DFT results

crystal & symmetry & functional & remark & effective mass of electrons [m_0] \\
\hline
Cd3Hg2S4Te & Imm2 & r²SCAN & doubtful: the gap is so narrow that the bands may be inverted & 0.06 \\
orthorhombic MgTa$_{2}$Se$_{2}$S$_{2}$ & Pnnm & r²SCAN & doubtful & 0.61 \\